HfCrP (No. 62), (001)-oriented surface, 11.2 Å slab / PET-OMat-S (machine-learned potential) / surface formation energy 2.10 J/m^2